DFT (r2SCAN) gives an O atom (bonded to 1 In, 1 Ga and 2 Zn; 2.86 Å from the defect) at an O vacancy holding two H (charge 0; as two H on metals; the missing O was bonded to 3 In and 1 Zn; nearest metals In at 2.1 Å, In at 2.3 Å, Zn at 2.3 Å, In at 2.4 Å and Zn at 2.9 Å) in glassy InGaZnO<sub>4</sub> (remark: not checked against measurements; a learned potential made the glass; includes a lasting rearrangement of the glass; with the core hole its sign may differ) an initial-state contribution to the O 1s binding energy shift from the average over O atoms in the defect-free film of 0.28 eV and an initial-state O 1s core-level shift (CLS) from the same atom's binding energy in the pristine structure of 0.08 eV. DFT (r2SCAN) gives an O atom (bonded to 2 In and 1 Zn; 3.12 Å from the defect) at an O vacancy holding two H (charge +2; as one H on metal and a hydroxyl; the missing O was bonded to 2 In and 2 Zn; nearest metals Zn at 1.8 Å, In at 2.1 Å, In at 2.4 Å, Zn at 3.0 Å and Ga at 3.4 Å) in amorphous indium gallium zinc oxide with an atomic ratio of In:Ga:Zn = 1:1:2 (remark: not checked against measurements; a learned potential made the glass; without the cell's charged background, about 0.2 eV higher per unit of positive charge; with the core hole its sign may differ) an initial-state contribution to the O 1s binding energy shift from the average over O atoms in the defect-free film of -0.66 eV and an initial-state O 1s core-level shift (CLS) from the same atom's binding energy in the pristine structure of -0.04 eV. DFT (r2SCAN) gives an O atom (bonded to 1 In and 2 Ga; 3.71 Å from the defect) at an O vacancy (charge 0; the missing O was bonded to 1 In and 3 Ga; nearest metals Ga at 1.3 Å, In at 2.2 Å, Ga at 2.4 Å, Ga at 3.0 Å and In at 3.5 Å) in non-crystalline In-Ga oxide of metal composition In:Ga = 1:5 (remark: not checked against measurements; a learned potential made the glass; with the core hole its sign may differ) an initial-state contribution to the O 1s binding energy shift from the average over O atoms in the defect-free film of 0.50 eV and an initial-state O 1s core-level shift (CLS) from the same atom's binding energy in the pristine structure of -0.13 eV. DFT (r2SCAN) predicts that an O atom (bonded to 1 In, 1 Ga and 2 Zn; 2.89 Å from the defect) at an O vacancy (charge +2; the missing O was bonded to 1 In, 1 Ga and 1 Zn; nearest metals In at 2.3 Å, Zn at 2.5 Å, Ga at 2.7 Å, In at 3.4 Å and In at 3.5 Å) in amorphous indium gallium zinc oxide with an atomic ratio of In:Ga:Zn = 1:1:4 (remark: not checked against measurements; a learned potential made the glass; without the cell's charged background, about 0.2 eV higher per unit of positive charge; with the core hole its sign may differ) has an initial-state contribution to the O 1s binding energy shift from the average over O atoms in the defect-free film of 0.26 eV and an initial-state O 1s core-level shift (CLS) from the same atom's binding energy in the pristine structure of 0.42 eV.